DFT results

r2SCAN+D3(BJ) run on C₂H₇N₃S₂ (P-1, triclinic), at 1 GPa finished: maximum first-shell N–neighbour separation r_max = 1.445 Å, volume change = -4.073 %
DFT (r2SCAN) run on Ta3N5 (Cmcm), +1.5% uniaxial strain along [001] finished: maximum first-shell N–neighbour separation r_max = 2.266 Å, mean transverse normal strain = -0.367 %
DFT (r2SCAN) run on Ca₃YNP₂ (Immm, orthorhombic) finished: maximum first-shell N–neighbour separation r_max = 2.550 Å
hybrid DFT (HSE06) run on Lu₂C₂N₄O (C2/c, monoclinic), -0.5% biaxial strain parallel to (001) finished: maximum first-shell N–neighbour separation r_max = 1.227 Å, relative change in the (001) interplanar spacing = 0.350 %
HSE06+D3 run on C4H8N2O4 (C2/m), at 8 GPa finished: maximum first-shell N–neighbour separation r_max = 1.028 Å, volume change = -19.29 %
r2SCAN+rVV10 run on C₆H₈Cl₂N₂Pd (P2/c, monoclinic), +2% biaxial strain parallel to (010) finished: maximum first-shell N–neighbour separation r_max = 1.028 Å
r2SCAN+D3(BJ) run on C₁₆H₄Cl₄N₄ (P-1, triclinic), +1% biaxial strain parallel to (001) finished: maximum first-shell N–neighbour separation r_max = 1.383 Å, relative change in the (001) interplanar spacing = -1.576 %
DFT (r2SCAN) run on InGa₂Sc₃N₆ (Amm2, orthorhombic) finished: maximum first-shell N–neighbour separation r_max = 2.286 Å
r2SCAN+rVV10 run on C₁₀H₁₀FeN₄O₁₀ (P-1, triclinic), at 4.5 GPa finished: maximum first-shell N–neighbour separation r_max = 1.366 Å, volume change = -15.32 %
DFT-PBEsol run on KCNS (Pbcm), +1% uniaxial strain along [100] finished: maximum first-shell N–neighbour separation r_max = 1.193 Å, mean transverse normal strain = -0.299 %
HSE06+D3 run on nitrogen (N) (C222₁, orthorhombic), at 2 GPa finished: maximum first-shell N–neighbour separation r_max = 1.101 Å, volume change = -21.22 %
DFT (r2SCAN) run on NbVN2 (Pmm2), +1.5% uniaxial strain along [010] finished: maximum first-shell N–neighbour separation r_max = 2.187 Å, mean transverse normal strain = -0.284 %
hybrid DFT (HSE06) run on Al5BNP3As2 (Pm), +1% biaxial strain in the (100) plane finished: maximum first-shell N–neighbour separation r_max = 1.563 Å, relative change in the (100) interplanar spacing = -0.599 %
DFT (r2SCAN) run on HfZr₃N₄ (C2/m, monoclinic), under uniaxial strain of -0.75% in the [100] direction finished: maximum first-shell N–neighbour separation r_max = 2.317 Å, mean transverse normal strain = 0.216 %
HSE06+D3 run on CH7N7O4 (Pc), at 4.5 GPa finished: maximum first-shell N–neighbour separation r_max = 1.358 Å, volume change = -14.76 %
DFT (r2SCAN) run on LaHfNO₂ (Pmma, orthorhombic), at 2.5 GPa finished: maximum first-shell N–neighbour separation r_max = 2.043 Å, volume change = -1.301 %
DFT (r2SCAN) run on BaSrNH (Cm), -2% biaxial strain in the (010) plane finished: maximum first-shell N–neighbour separation r_max = 2.707 Å, relative change in the (010) interplanar spacing = 1.125 %
hybrid DFT (HSE06) run on BiMoN3 (Ama2), -2% uniaxial strain along [100] finished: maximum first-shell N–neighbour separation r_max = 2.101 Å, mean transverse normal strain = 0.896 %
DFT (r2SCAN) run on MgLa₃N (Pmmm, orthorhombic), -3% biaxial strain parallel to (010) finished: maximum first-shell N–neighbour separation r_max = 2.640 Å, relative change in the (010) interplanar spacing = 2.115 %
r2SCAN+D3(BJ) run on C₁₀H₆N₄O₄ (Fmmm, orthorhombic), at 0.5 GPa finished: maximum first-shell N–neighbour separation r_max = 1.053 Å, volume change = -2.466 %
rVV10 run on C5H6N2O5 (P-1), at 3 GPa finished: maximum first-shell N–neighbour separation r_max = 1.047 Å, volume change = -11.79 %
hybrid DFT (HSE06) run on Sr₅N₂Se₂ (C2/m, monoclinic), at 8 GPa finished: maximum first-shell N–neighbour separation r_max = 2.742 Å, volume change = -12.76 %
HSE06+D3 run on C12Cl8N4S2 (C2/m), at 2 GPa finished: maximum first-shell N–neighbour separation r_max = 1.446 Å, volume change = -13.04 %
HSE06+D3 run on C6H10N4O (P-1), at 0.5 GPa finished: maximum first-shell N–neighbour separation r_max = 1.162 Å, volume change = -4.255 %
HSE06+D3 run on C4H4N2O3 (P-1) finished: maximum first-shell N–neighbour separation r_max = 1.032 Å
hybrid DFT (HSE06) run on Al8N4AsP3 (Cm), +1.5% uniaxial strain along [010] finished: maximum first-shell N–neighbour separation r_max = 2.045 Å, mean transverse normal strain = -0.252 %
DFT (r2SCAN) run on Ti₂MoN₃ (Immm, orthorhombic), at 12 GPa finished: maximum first-shell N–neighbour separation r_max = 2.177 Å, volume change = -3.494 %
rVV10 run on C₂₄H₁₈NPS (P-1, triclinic) finished: maximum first-shell N–neighbour separation r_max = 1.429 Å
DFT (r2SCAN) run on Sc₃HfN₄ (Cmmm, orthorhombic), under uniaxial strain of -1% in the [001] direction finished: maximum first-shell N–neighbour separation r_max = 2.288 Å, mean transverse normal strain = 0.193 %
rVV10 run on C46H26Br6N8O12 (P-1) finished: maximum first-shell N–neighbour separation r_max = 1.355 Å
HSE06+D3 run on C12H10Cl2HgN2O4 (P-1), at 1 GPa finished: maximum first-shell N–neighbour separation r_max = 1.333 Å, volume change = -6.744 %
r2SCAN+D3(BJ) run on C₆H₅FN₂ (P-1, triclinic) finished: maximum first-shell N–neighbour separation r_max = 1.460 Å